First-principles data

Q: What does HSE06 on r2SCAN geometries give for an O atom (bonded to 1 In, 1 Ga and 1 Zn; 3.27 Å from the defect) at an O vacancy holding one H (charge -1; as H on metal; the missing O was bonded to 2 In and 2 Zn; nearest metals Zn at 2.0 Å, Zn at 2.1 Å, In at 2.1 Å, In at 2.3 Å and In at 3.7 Å) in amorphous indium gallium zinc oxide with an atomic ratio of In:Ga:Zn = 5:1:6 (remark: such values missed their lab check; a learned potential made the glass; metals trap two of the electrons, and in HSE06 such forms are almost never as stable as charge +1; includes a lasting rearrangement of the glass)?
A: The ¹⁷O quadrupolar coupling constant C_Q is 5.44 MHz.

Q: What does HSE06 on r2SCAN geometries give for an O atom (bonded to 2 Ga and 2 Zn; 2.90 Å from the defect) at an O vacancy holding one H (charge +1; as H on metal; the missing O was bonded to 2 Ga and 1 Zn; nearest metals Ga at 1.8 Å, Zn at 1.9 Å, Zn at 2.5 Å, Ga at 3.2 Å and Zn at 3.6 Å) in amorphous Ga-Zn mixed oxide with a molar Ga-to-Zn ratio of 1:2 (remark: such values missed their lab check; a learned potential made the glass; includes a lasting rearrangement of the glass)?
A: The ¹⁷O quadrupolar coupling constant C_Q is -3.07 MHz.

Q: What does LAK on r2SCAN geometries give for an O atom (bonded to 1 In and 3 Zn; 3.87 Å from the defect) at an O vacancy holding two H (charge +2; as one H on metal and a hydroxyl; the missing O was bonded to 3 Ga; nearest metals Ga at 1.6 Å, Ga at 2.1 Å, Ga at 2.7 Å, Ga at 2.9 Å and In at 3.4 Å) in a-InGaZnO$_4$ model prepared by cooling at 3 K/ps (remark: such values missed their lab check; a learned potential made the glass; includes a lasting rearrangement of the glass)?
A: The ¹⁷O quadrupolar coupling constant C_Q is 2.18 MHz.

Task: estimate the DFT (r2SCAN) result for an O atom (bonded to 4 In; 3.02 Å from the defect) at an O vacancy holding one H (charge +1; as H on metal; the missing O was bonded to 3 In; nearest metals In at 1.6 Å, In at 2.2 Å, In at 2.4 Å, In at 3.1 Å and In at 3.8 Å) in amorphous In2O3 (remark: such values missed their lab check; a learned potential made the glass; includes a lasting rearrangement of the glass).
Answer: ¹⁷O quadrupolar coupling constant C_Q 2.07 MHz and η (EFG) 0.57

Task: estimate the LAK on r2SCAN geometries result for an O atom (bonded to 3 In at 2.09 to 2.21 Å) in amorphous In-Ga-Zn oxide (In:Ga:Zn = 10:1:1) (defect-free, quenched sample 1) (remark: such values missed their lab check; a learned potential made the glass).
Answer: ¹⁷O quadrupolar coupling constant C_Q 3.93 MHz

Task: estimate the LAK on r2SCAN geometries result for an O atom (bonded to 4 In; 2.41 Å from the defect) at an O vacancy holding two H (charge +2; as one H on metal and a hydroxyl; the missing O was bonded to 3 In; nearest metals In at 1.9 Å, In at 2.1 Å, In at 2.3 Å, In at 3.1 Å and Ga at 3.3 Å) in amorphous indium gallium zinc oxide with an atomic ratio of In:Ga:Zn = 2:1:1 (remark: such values missed their lab check; a learned potential made the glass).
Answer: ¹⁷O quadrupolar coupling constant C_Q -1.55 MHz

Task: estimate the HSE06 on r2SCAN geometries result for an O atom (bonded to 2 In and 2 Zn; 3.18 Å from the defect) at interstitial H (charge -1; as H on metal; nearest metals Zn at 1.7 Å, Zn at 1.8 Å, Ga at 2.2 Å, Zn at 2.9 Å and Zn at 3.1 Å) in amorphous In-Ga-Zn oxide (In:Ga:Zn = 1:1:2) (remark: such values missed their lab check; a learned potential made the glass; usually not the lowest form at this charge; includes a lasting rearrangement of the glass).
Answer: ¹⁷O quadrupolar coupling constant C_Q 1.87 MHz

Q: What does HSE06 on r2SCAN geometries give for an O atom (of a hydroxyl; neighbours Ga at 1.94 Å (which has 4 O), Zn at 2.06 Å (4 O), In at 2.57 Å (6 O); H at 0.970 Å; 0.97 Å from the defect) at interstitial H (charge -1; as a hydroxyl; nearest metals Ga at 2.5 Å, Zn at 2.7 Å, In at 2.8 Å, Ga at 3.4 Å and Zn at 3.6 Å) in amorphous In-Ga-Zn oxide (In:Ga:Zn = 1:1:4) (remark: such values missed their lab check; a learned potential made the glass; metals trap two of the electrons, and in HSE06 such forms are almost never as stable as charge +1; includes a lasting rearrangement of the glass)?
A: The ¹⁷O quadrupolar coupling constant C_Q is -6.27 MHz and the η (EFG) is 0.30.

Task: estimate the DFT (r2SCAN) result for an O atom (bonded to 3 In and 1 Ga at 1.87 to 2.26 Å) in amorphous In-Ga mixed oxide with a molar In-to-Ga ratio of 3:1 (non-defective cell, melt-quench realization 4) (remark: such values missed their lab check; a learned potential made the glass).
Answer: ¹⁷O quadrupolar coupling constant C_Q -2.02 MHz and η (EFG) 0.66

Q: What does DFT (r2SCAN) give for an O atom (bonded to 3 Ga; 3.82 Å from the defect) at an O vacancy (charge +2; the missing O was bonded to 3 Ga; nearest metals Ga at 2.5 Å, Ga at 2.6 Å, Ga at 2.8 Å, Zn at 3.5 Å and Ga at 3.6 Å) in amorphous indium gallium zinc oxide with an atomic ratio of In:Ga:Zn = 1:2:1 (remark: such values missed their lab check; a learned potential made the glass; includes a lasting rearrangement of the glass)?
A: The ¹⁷O quadrupolar coupling constant C_Q is 5.86 MHz and the η (EFG) is 0.45.

Task: estimate the LAK on r2SCAN geometries result for an O atom (bonded to 2 In and 1 Zn; 3.41 Å from the defect) at interstitial H (charge -1; as H on metal; nearest metals Zn at 1.6 Å, In at 2.3 Å, In at 2.5 Å, Zn at 2.8 Å and In at 3.1 Å) in amorphous In-Zn mixed oxide with a molar In-to-Zn ratio of 1:2 (remark: such values missed their lab check; a learned potential made the glass; the structure isn't a minimum in HSE06; usually not the lowest form at this charge; includes a lasting rearrangement of the glass).
Answer: ¹⁷O quadrupolar coupling constant C_Q 4.20 MHz

Q: What does HSE06 on r2SCAN geometries give for an O atom (bonded to 1 Ga and 3 Zn at 1.97 to 2.04 Å) in amorphous In-Ga-Zn oxide (In:Ga:Zn = 3:1:2) (defect-free, quenched sample 2) (remark: such values missed their lab check; a learned potential made the glass)?
A: The ¹⁷O quadrupolar coupling constant C_Q is -2.21 MHz.

Q: What does DFT (r2SCAN) give for an O atom (bonded to 3 Ga; 2.95 Å from the defect) at an O vacancy holding two H (charge 0; as two H on metals; the missing O was bonded to 3 Ga; nearest metals Ga at 1.7 Å, Ga at 1.9 Å, Ga at 2.1 Å, Ga at 2.9 Å and Ga at 3.2 Å) in amorphous Ga$_2$O$_3$ (a-Ga$_2$O$_3$) (remark: such values missed their lab check; a learned potential made the glass)?
A: The ¹⁷O quadrupolar coupling constant C_Q is 5.01 MHz and the η (EFG) is 0.54.

Q: What does HSE06 on r2SCAN geometries give for an O atom (neighbours Ga at 1.92 Å (which has 4 O), Ga at 1.97 Å (4 O), In at 2.18 Å (5 O); 2.51 Å from the defect) at an O vacancy (charge +2; the missing O was bonded to 1 In and 2 Ga; nearest metals Ga at 2.3 Å, In at 2.3 Å, Ga at 2.8 Å, Ga at 3.2 Å and Ga at 3.2 Å) in amorphous indium gallium zinc oxide with an atomic ratio of In:Ga:Zn = 1:3:2 (remark: such values missed their lab check; a learned potential made the glass)?
A: The ¹⁷O quadrupolar coupling constant C_Q is 6.34 MHz and the η (EFG) is 0.55.

Task: estimate the DFT (r2SCAN) result for an O atom (bonded to 2 Ga and 2 Zn; 2.45 Å from the defect) at interstitial H (charge -1; as a hydroxyl; nearest metals Ga at 2.4 Å, Zn at 2.5 Å, Zn at 2.5 Å, In at 2.5 Å and Zn at 2.6 Å) in amorphous indium gallium zinc oxide with an atomic ratio of In:Ga:Zn = 2:1:3 (remark: such values missed their lab check; a learned potential made the glass; it may ionize in a larger cell; metals trap two of the electrons, and in HSE06 such forms are almost never as stable as charge +1; includes a lasting rearrangement of the glass).
Answer: ¹⁷O quadrupolar coupling constant C_Q -2.53 MHz and η (EFG) 0.65

Q: What does LAK on r2SCAN geometries give for an O atom (bonded to 4 Ga at 1.88 to 2.30 Å) in amorphous In-Ga oxide (In:Ga = 1:5) (defect-free, quenched sample 1) (remark: such values missed their lab check; a learned potential made the glass)?
A: The ¹⁷O quadrupolar coupling constant C_Q is -3.88 MHz.

Q: What does DFT (r2SCAN) give for an O atom (bonded to 3 In and 1 Zn; 2.90 Å from the defect) at interstitial H (charge -1; as H on metal; nearest metals In at 1.9 Å, In at 1.9 Å, In at 3.0 Å, In at 3.1 Å and In at 3.4 Å) in amorphous In-Zn oxide (In:Zn = 2:1) (remark: such values missed their lab check; a learned potential made the glass; the structure isn't a minimum in HSE06; usually not the lowest form at this charge)?
A: The ¹⁷O quadrupolar coupling constant C_Q is -0.99 MHz and the η (EFG) is 0.64.

Task: estimate the DFT (r2SCAN) result for an O atom (bonded to 3 In; to 2 In and 1 Zn without the defect; 1.68 Å from the defect) at an O vacancy (charge +2; the missing O was bonded to 4 In; nearest metals In at 2.1 Å, In at 2.3 Å, In at 2.3 Å, In at 2.6 Å and Zn at 3.0 Å) in amorphous In-Zn oxide (In:Zn = 1:1) (remark: such values missed their lab check; a learned potential made the glass).
Answer: ¹⁷O quadrupolar coupling constant C_Q -4.21 MHz and η (EFG) 0.61

Q: What does HSE06 on r2SCAN geometries give for an O atom (bonded to 2 Ga and 1 Zn; to 1 In, 1 Ga and 2 Zn without the defect; 3.60 Å from the defect) at an O vacancy (charge 0; the missing O was bonded to 1 In and 2 Ga; nearest metals In at 1.1 Å, Ga at 1.5 Å, Ga at 3.2 Å, Ga at 3.3 Å and Ga at 3.4 Å) in amorphous indium gallium zinc oxide with an atomic ratio of In:Ga:Zn = 1:4:1 (remark: such values missed their lab check; a learned potential made the glass; includes a lasting rearrangement of the glass; the sign means little, as η is near 1)?
A: The ¹⁷O quadrupolar coupling constant C_Q is 5.75 MHz.

Q: What does DFT (r2SCAN) give for an O atom (bonded to 3 In and 1 Zn; 3.38 Å from the defect) at an O vacancy holding two H (charge 0; as two H on metals; the missing O was bonded to 4 In; nearest metals In at 2.2 Å, In at 2.2 Å, In at 2.2 Å, In at 2.3 Å and In at 3.7 Å) in amorphous indium gallium zinc oxide with an atomic ratio of In:Ga:Zn = 4:1:1 (remark: such values missed their lab check; a learned potential made the glass; includes a lasting rearrangement of the glass)?
A: The ¹⁷O quadrupolar coupling constant C_Q is 2.49 MHz and the η (EFG) is 0.70.

Q: What does LAK on r2SCAN geometries give for an O atom (bonded to 4 In; to 3 In without the defect; 2.65 Å from the defect) at interstitial H (charge -1; as H on metal; nearest metals In at 1.8 Å, In at 2.6 Å, In at 2.7 Å, In at 3.0 Å and In at 3.1 Å) in amorphous In-Zn mixed oxide with a molar In-to-Zn ratio of 5:1 (remark: such values missed their lab check; a learned potential made the glass; usually not the lowest form at this charge)?
A: The ¹⁷O quadrupolar coupling constant C_Q is -2.71 MHz.

Q: What does DFT (r2SCAN) give for an O atom (bonded to 3 In and 1 Zn; 2.74 Å from the defect) at interstitial H (charge +1; as a hydroxyl; nearest metals Zn at 2.4 Å, In at 2.7 Å, Ga at 2.8 Å, In at 2.8 Å and Zn at 3.0 Å) in amorphous indium gallium zinc oxide with an atomic ratio of In:Ga:Zn = 5:1:3 (remark: such values missed their lab check; a learned potential made the glass)?
A: The ¹⁷O quadrupolar coupling constant C_Q is -2.89 MHz and the η (EFG) is 0.51.

Task: estimate the HSE06 on r2SCAN geometries result for an O atom (bonded to 1 In and 2 Zn at 1.86 to 2.02 Å) in amorphous indium gallium zinc oxide with an atomic ratio of In:Ga:Zn = 4:2:3 (non-defective cell, melt-quench realization 4) (remark: such values missed their lab check; a learned potential made the glass).
Answer: ¹⁷O quadrupolar coupling constant C_Q 5.21 MHz

Task: estimate the LAK on r2SCAN geometries result for an O atom (bonded to 2 In and 2 Zn; to 2 In and 1 Zn without the defect; 3.67 Å from the defect) at an O vacancy holding one H (charge -1; as H on metal; the missing O was bonded to 1 In, 1 Ga and 1 Zn; nearest metals Ga at 2.1 Å, Zn at 2.3 Å, Zn at 3.1 Å, In at 3.4 Å and Zn at 3.5 Å) in amorphous indium gallium zinc oxide with an atomic ratio of In:Ga:Zn = 1:3:6 (remark: such values missed their lab check; a learned potential made the glass; it may ionize in a larger cell; metals trap two of the electrons, and in HSE06 such forms are almost never as stable as charge +1; the sign means little, as η is near 1).
Answer: ¹⁷O quadrupolar coupling constant C_Q -2.06 MHz